We ran r2SCAN on Tb2O2Se [P-3m1, #164] and found that its nearest neighbours (Tb–O) is 2.28 Å and its nearest neighbours (Tb–Se) is 2.98 Å.

When cadmium neptunium oxide (CdNpO4) [Cmmm, #65] is calculated with r2SCAN, the nearest neighbours (Np–O) is 1.92 Å and the nearest neighbours (Cd–O) is 2.25 Å.

When the Sc-Ni compound Sc13Ni2 [P-1, #2] is calculated with r2SCAN, the nearest neighbours (Sc–Ni) is 2.57 Å and the nearest neighbours (Sc–Sc) is 3.04 Å.

When AlTlGeO4 [P31c, #159] is calculated with r2SCAN, the nearest neighbours (Al–O) is 1.74 Å, the nearest neighbours (Ge–O) is 1.74 Å and the nearest neighbours (Tl–O) is 2.99 Å.

When CaZrS3 [Pnma] is calculated with r2SCAN, the nearest neighbours (Zr–S) is 2.54 Å and the nearest neighbours (Ca–S) is 2.75 Å.

When neodymium nickel gallium selenide (Nd3NiGaSe7) [P63, #173] is calculated with r2SCAN, the nearest neighbours (Ga–Se) is 2.38 Å, the nearest neighbours (Ni–Se) is 2.56 Å and the nearest neighbours (Nd–Se) is 2.95 Å.

When C6H11Cl13N2Zn6 [C2] is calculated with r2SCAN+rVV10, the nearest neighbours (H–C) is 1.08 Å, the nearest neighbours (N–C) is 1.33 Å and the nearest neighbours (Zn–Cl) is 2.22 Å.

When Ag3AsF6Br2 [C2/m, #12] is calculated with r2SCAN, the nearest neighbours (As–F) is 1.74 Å and the nearest neighbours (Ag–Br) is 2.59 Å.

We ran r2SCAN on yttrium cobalt silicide (YCoSi) [P4/nmm, #129] and found that its nearest neighbours (Co–Si) is 2.34 Å and its nearest neighbours (Y–Co) is 2.87 Å.

We ran r2SCAN on Y3Pt4Ge4 [Immm] and found that its nearest neighbours (Pt–Ge) is 2.52 Å and its nearest neighbours (Y–Ge) is 2.98 Å.

We ran r2SCAN on the Ni-Pt-Al compound NiPtAl2 [P4/mmm, #123] and found that its nearest neighbours (Ni–Al) is 2.59 Å and its nearest neighbours (Pt–Al) is 2.59 Å.

We ran r2SCAN on the Zr-Ga compound Zr5Ga [Cmmm, #65] and found that its nearest neighbours (Zr–Zr) is 3.08 Å and its nearest neighbours (Zr–Ga) is 3.09 Å.

We ran r2SCAN on strontium copper chromium sulfide (SrCuCrS3) [P21/m, #11] and found that its nearest neighbours (Cu–S) is 2.28 Å, its nearest neighbours (Cr–S) is 2.41 Å and its nearest neighbours (Sr–S) is 2.98 Å.

When the Mg-Pd-Ag compound MgPdAg [Cm, #8] is calculated with r2SCAN, the nearest neighbours (Mg–Pd) is 2.75 Å, the nearest neighbours (Mg–Ag) is 2.77 Å and the nearest neighbours (Ag–Ag) is 2.78 Å.

When Fr2TcF6 [Fm-3m] is calculated with r2SCAN, the nearest neighbours (Tc–F) is 1.94 Å and the nearest neighbours (Fr–F) is 3.30 Å.

When potassium europium oxide (K2EuO3) [C2/c, #15] is calculated with r2SCAN, the nearest neighbours (Eu–O) is 2.25 Å and the nearest neighbours (K–O) is 2.60 Å.

We ran r2SCAN+rVV10 on ScCl3·6H2O [P21/c] and found that its nearest neighbours (O–H) is 0.98 Å, its nearest neighbours (H–Cl) is 2.07 Å and its nearest neighbours (Sc–O) is 2.12 Å.

When KPaTe2 [R-3m] is calculated with r2SCAN+rVV10, the nearest neighbours (Pa–Te) is 3.14 Å and the nearest neighbours (K–Te) is 3.46 Å.

When C12H8FeN10 [C2/m, #12] is calculated with r2SCAN+rVV10, the nearest neighbours (C–H) is 1.08 Å, the nearest neighbours (C–N) is 1.16 Å, the nearest neighbours (N–N) is 1.33 Å and the nearest neighbours (Fe–N) is 1.92 Å.

When the Ta-Rh-Ga compound Ta2Rh5Ga [Pbam, #55] is calculated with r2SCAN, the nearest neighbours (Rh–Ga) is 2.56 Å and the nearest neighbours (Ta–Rh) is 2.66 Å.

We ran r2SCAN on bismuth gallium vanadium oxide (BiGaV2O8) [P-3m1, #164] and found that its nearest neighbours (V–O) is 1.62 Å, its nearest neighbours (Ga–O) is 1.96 Å and its nearest neighbours (Bi–O) is 2.41 Å.

When MnRb4As2S8 [P-1, #2] is calculated with r2SCAN+rVV10, the nearest neighbours (As–S) is 2.13 Å, the nearest neighbours (Mn–S) is 2.59 Å and the nearest neighbours (Rb–S) is 3.21 Å.

We ran r2SCAN on FrCm2F8 [C2/m] and found that its nearest neighbours (Cm–F) is 2.28 Å and its nearest neighbours (Fr–F) is 3.04 Å.

We ran r2SCAN+rVV10 on C7H6BrN3O [P-1, #2] and found that its nearest neighbours (H–N) is 1.03 Å, its nearest neighbours (C–H) is 1.08 Å, its nearest neighbours (C–O) is 1.24 Å, its nearest neighbours (C–N) is 1.31 Å, its nearest neighbours (C–C) is 1.38 Å and its nearest neighbours (C–Br) is 1.90 Å.

When cesium iron sulfide (Cs3Fe2S4) [Pnma, #62] is calculated with r2SCAN+rVV10, the nearest neighbours (Fe–S) is 2.27 Å and the nearest neighbours (Cs–S) is 3.38 Å.

We ran r2SCAN on RbAm(CO3)2 [C2/c] and found that its nearest neighbours (C–O) is 1.27 Å, its nearest neighbours (Am–O) is 2.40 Å and its nearest neighbours (Rb–O) is 2.88 Å.

We ran r2SCAN on Ti3WAl2 [P4/mmm] and found that its nearest neighbours (Ti–W) is 2.71 Å and its nearest neighbours (Ti–Al) is 2.76 Å.

When francium thallium chromium fluoride (Fr2TlCrF6) [Fm-3m, #225] is calculated with r2SCAN+U, the nearest neighbours (Cr–F) is 1.93 Å, the nearest neighbours (Tl–F) is 2.70 Å and the nearest neighbours (Fr–F) is 3.30 Å.

When Fe2NaI2Br6 [P-1, #2] is calculated with r2SCAN+U+rVV10, the nearest neighbours (Fe–Br) is 2.33 Å, the nearest neighbours (Fe–I) is 2.62 Å and the nearest neighbours (Na–Br) is 2.90 Å.

We ran r2SCAN+U on Ba10MgMn6O24F2 [P1] and found that its nearest neighbours (Mn–O) is 1.68 Å, its nearest neighbours (Mg–O) is 1.86 Å, its nearest neighbours (Mg–F) is 1.91 Å, its nearest neighbours (Ba–O) is 2.48 Å and its nearest neighbours (Ba–F) is 2.69 Å.

When strontium gold antimonide (Sr6Au5Sb) [Immm, #71] is calculated with r2SCAN, the nearest neighbours (Sr–Au) is 3.25 Å and the nearest neighbours (Sr–Sb) is 3.35 Å.

When cesium potassium telluride (CsK3Te2) [Pmc21, #26] is calculated with r2SCAN+rVV10, the nearest neighbours (K–Te) is 3.37 Å and the nearest neighbours (Cs–Te) is 3.80 Å.